trigonal Mg3Cd3S4Te2 (P3m1, #156), Se substituting for Te (next to 1 Cd and 3 Mg), sublattice concentration 1/8 by HSE06 (remark: doubtful: it includes the strain energy of another functional's geometry) => substitutional energy -0.86 eV
rhombohedral ZrV3C4 (R-3m, #166) by MS-PBEl => DOS within ~0.4 eV of EF 0.462 states/eV per atom
monoclinic Ni2Zr2Ge3 (P21/m, #11), Au substituting for Ni, sublattice concentration 1/8 by r2SCAN => unit-cell parameter a 3.967 Å, lattice parameter b 6.620 Å, c-axis length 8.795 Å, average bond length at the dopant site (10 nearest neighbors) 2.741 Å, volumetric strain based on volume per atom 2.153 %
orthorhombic Cu2SiSe3 (Imm2, #44), As substituting for Se (next to 3 Cu and 1 Si), sublattice concentration 1/15 by r2SCAN => unit-cell parameter a 3.847 Å, lattice parameter b 11.57 Å, c-axis length 5.574 Å, average bond length at the dopant site (4 nearest neighbors) 2.306 Å, volumetric strain based on volume per atom -0.132 %
Pt2B, (10-11) film, about 10 Å thick, with Pd for the outermost Pt by WC => DOS within ~0.2 eV of EF 0.337 states/eV per atom
KNa2YBr5Cl (P1) by HSE06 => mean atomic volume 33.1 Å3/atom
InAlSe3, As substituting for Se (next to 3 Al) in a sheet, dopant: As, 2.78% by r2SCAN (remark: doubtful) => work function Φ 6.57 eV
hexagonal Hf3IrAu2Al3 (P-62m, #189), (10-10) facet, 11.6 Å thick film by r²SCAN+SOC => DOS within ~0.2 eV of EF 0.439 states/eV per atom